crystal & space group & system & method & result \\
\hline
Nb4AuZnC2 & P-6m2 & - & r²SCAN & lattice constant a 3.151 Å; c lattice constant 13.72 Å \\
Zr₂Se(112̄0) slab & P6₃/mmc & 5.2 Å thick film & HISS & electron work function 3.53 eV \\